antipolar orthorhombic HfO₂ (Pbca) with 6.25 cat.% La, 6.25 cat.% Y and charge-compensating oxygen vacancies (3.12% of O sites), σ = 0, single SQS configuration, Hf₂₈La₂Y₂O₆₂ by r2SCAN+rVV10 => effective coordination number of La 6.5, mean bond length of La 2.405 Å, effective coordination number of Hf 6.5, mean bond length of Hf 2.126 Å, effective coordination number of Y 6.8, mean bond length of Y 2.274 Å
H-Si(110) surface with each top Si atom singly terminated, etch step H2O2(g) → H2O (near the surface, with no covalent bond to it) + O (on the site's own Si and its neighbour Si), with the surface's Si-Si (the named bond) parted (the first reaction of H2O2 near the Si-Si chain bond of (*Si)(*SiH)SiF2; once the site has reacted with 1 HF), simulation cell of 1.25 nm² by transition-state theory on RPBE//r2SCAN+rVV10 (remark: r2SCAN+rVV10 missed its lab check on barriers; another bond may react more easily) => log10 of the rate of crossing the barrier in s⁻¹ (from the gas at 1 Torr, per free site, 25 °C) -6.3, log10 of the rate of crossing the barrier in s⁻¹ (from the gas at 1 Torr, per free site, 250 °C) -2.9, log10 of the rate of crossing the barrier in s⁻¹ (from the gas at 1 Torr, per free site, 600 °C) -0.9
HfN (Fm-3m), Al on Hf's site by RPBE on r2SCAN geometries (remark: not checked against measurements) => solution energy (against bulk Al and bulk Hf) 1.99 eV
methylated amorphous SiO₂ with 2.8 Si-CH₃/nm² and 1.4 OH/nm² (model of SiOCH), tricarbonyl(2,3-dimethylbutadiene)ruthenium adsorbed on a full inhibitor layer of acetic acid (bound by AcOH + OH* → C2H3O2* + H2O; 0.7 per nm²), 1.45 nm² slab cell, gas phase at 10 Pa by transition-state theory on r2SCAN+rVV10 (remark: not checked against measurements; one patch of a glass that a learned potential made; the slab may have a lower form; with estimated vibrations) => log10 of the equilibrium fractional coverage by the intact molecule, ignoring reactions (250 °C) -9.7
decomposition of surface-bound CCCCC to surface-bound CCC and C2 on silicon-terminated C54-TiSi₂(111) by RPBE//rev-vdW-DF2 (remark: the surface itself rearranges; a much lower path may exist) => activation barrier from the adsorbed reactant 1.45 eV
reaction Cu(hfac)* → Cu* + hfac* on Al-terminated θ-CuAl2(001), hfac: hexafluoroacetylacetonate by RPBE//rev-vdW-DF2 (remark: the surface itself rearranges; an earlier saddle may be higher) => activation barrier from the adsorbed reactant 0.36 eV
tetragonal P42/nmc HfO₂ with Gd substituting 6.25% of the cation sites and charge-compensating vacancies on 1.56% of the O sites, epitaxially strained to the (111) plane of the polar phase at +2% biaxial strain, in its own lowest-energy orientation, single Hf₃₀Gd₂O₆₃ SQS by DFT-PBEsol (remark: the same calculation in r2SCAN+rVV10 missed its lab check; the tetragonal cell is distorted, and is tetragonal only on average) => mean static permittivity (at fixed strain) 28.0, static permittivity normal to the film (at fixed strain, with its fourfold axis at about 55° to the film's normal) 25.2, lowest principal static permittivity (at fixed strain) 20.8, middle principal static permittivity (at fixed strain) 29.1, highest principal static permittivity (at fixed strain) 34.3
gas-phase TS connecting the reactants MoOF₄ and HOSiH₂OSiH₂OH with the products MoO(OSiH₂OSiH₂OH)F₃ and HF, singlet path; path: proton relay through the neighboring OH; second reactant: a molecular model of a pair of neighbouring silanols; surface modeled: silica by ωB97X-D3(BJ) => Mo-O distance (forming bond) 2.05 Å, Mo-O Mayer bond order (forming bond) 0.57, H-F distance (forming bond) 1.40 Å, H-F Mayer bond order (forming bond) 0.22, H-O distance (forming bond) 1.15 Å, H-O Mayer bond order (forming bond) 0.59
gas-phase reaction TeMe(vinyl) → TeMe + vinyl by ωB97M-V//PBE0-D3(BJ) (remark: not checked against measurements; spin-orbit coupling is treated only roughly) => bond dissociation enthalpy at 298 K 254.4 kJ/mol, Gibbs energy of reaction at 298 K and 1 bar 205 kJ/mol, Gibbs energy of reaction at 500 K and 1 bar 172 kJ/mol, Gibbs energy of reaction at 700 K and 1 bar 138 kJ/mol
F–Tl pair (neutral atoms, isolated), zero of energy at infinitely separated atoms, lowest electronic state obtained by scalar-relativistic CCSD(T) (remark: not checked against measurements) => interaction energy (0.6 Å apart) 630.7 eV, interaction energy (0.7 Å apart) 367.7 eV, interaction energy (0.8 Å apart) 222.5 eV
the reaction acac* + H2O* → Hacac* + OH* on Rh(111), Hacac: acetylacetone (enol), acac: acetylacetonate by r2SCAN+rVV10//rev-vdW-DF2 (remark: not checked against measurements; the slab's lower magnetic state isn't used) => reaction energy (each species adsorbed separately) 0.00 eV
substitutional N at the O site in a-InGaZnO with In:Ga:Zn = 2:1:3, site average by HISS (remark: a learned potential made the glass; not checked against measurements, and a related check on crystals missed; a single hole may be bound too weakly) => transition level below conduction band (+1/0) 1.08 eV, transition level below conduction band (0/-1) 0.86 eV, transition level above valence band (+1/0) 2.01 eV, transition level above valence band (0/-1) 2.23 eV